compound & symmetry & theory & remark & energy of mixing from Ge3N4 and Sn3N4 in the P63/m structure [meV/atom] \\
\hline
ordered Sn$_{2.5}$Ge$_{0.5}$N$_4$ & Pm, monoclinic & PET-MAD-S 1.6+D3(BJ) (machine-learned potential) & doubtful: the cell and its end members may not have kept one structure & 32.59 \\